Calculated properties

Compound; Symmetry; Functional; Volume [Å³/atom]
Ba2Fe3O5; Immm; r2SCAN; 14